First-principles data

We ran r²SCAN+rVV10 with HSE06 band edges on Cd vacancy in Cd4TeSeS2 [I-42m] (in the growth that favours it most) and found that its formation energy (charge +4, Fermi level at VBM) is 2.17 eV, its formation energy (charge +3, Fermi level at VBM) is 1.70 eV, its formation energy (charge +2, Fermi level at VBM) is 1.39 eV, its formation energy (charge +1, Fermi level at VBM) is 2.28 eV, its formation energy (charge 0, Fermi level at VBM) is 2.14 eV and its formation energy (charge -1, Fermi level at VBM) is 2.80 eV. When Ti on Ta's site in KNaSmTaO5 [P4/nmm] (in the growth that favours it most) is calculated with r²SCAN with HSE06 band edges, the formation energy (charge +1, Fermi level at VBM) is 0.40 eV, the formation energy (charge 0, Fermi level at VBM) is 0.78 eV and the formation energy (charge -1, Fermi level at VBM) is 2.27 eV. We ran r²SCAN+rVV10 with HSE06 band edges on a Te self-interstitial (Te<sub>i</sub>) in sulvanite-type Cu<sub>3</sub>VTe<sub>4</sub> (growth conditions giving the lowest defect formation energy) (remark: further charges may be stable) and found that its formation energy (charge +2, Fermi level at VBM) is 1.95 eV, its formation energy (charge +1, Fermi level at VBM) is 2.24 eV, its formation energy (charge 0, Fermi level at VBM) is 2.86 eV, its formation energy (charge -1, Fermi level at VBM) is 3.41 eV and its formation energy (charge -2, Fermi level at VBM) is 5.38 eV. We ran r²SCAN+rVV10 with HSE06 band edges on Al incorporated on the Mg sublattice (AlMg) in La<sub>2</sub>MgZnTe<sub>5</sub> [Cmc2<sub>1</sub>] (growth conditions giving the lowest defect formation energy) (remark: further charges may be stable) and found that its formation energy (charge +1, Fermi level at VBM) is -0.26 eV and its formation energy (charge 0, Fermi level at VBM) is 1.02 eV. When Ce incorporated on the Sr sublattice (CeSr) in SrWON<sub>2</sub> [P1] (Wyckoff 1a, (x, y, z) = (0.74, 0.77, 0.75), μ<sub>i</sub> fixed by the compound's decomposition products) is calculated with r²SCAN with HSE06 band edges (remark: further charges may be stable), the formation energy (charge +2, Fermi level at VBM) is -2.17 eV and the formation energy (charge +1, Fermi level at VBM) is -1.21 eV. When Cl incorporated on the O sublattice (ClO) in Ca<sub>2</sub>TiO<sub>4</sub> [Pnma] (8d (0.16, 0.54, 0.28), at the defect's most favourable chemical potentials) is calculated with r²SCAN with HSE06 band edges, the formation energy (charge +1, Fermi level at VBM) is -2.57 eV, the formation energy (charge 0, Fermi level at VBM) is 1.82 eV and the formation energy (charge -1, Fermi level at VBM) is 7.19 eV. We ran r²SCAN with HSE06 band edges on interstitial Li in LiNb3O8 [Cmcm] (in the growth that favours it most) (remark: further charges may be stable) and found that its formation energy (charge +1, Fermi level at VBM) is -3.30 eV. We ran r²SCAN+rVV10 with HSE06 band edges on Cd on Al's site in defect chalcopyrite CdAl2Te4 [I-4] (site 2c at 0 0.5 0.25, in the growth that favours it most) (remark: further charges may be stable) and found that its formation energy (charge 0, Fermi level at VBM) is 0.89 eV and its formation energy (charge -1, Fermi level at VBM) is 1.34 eV.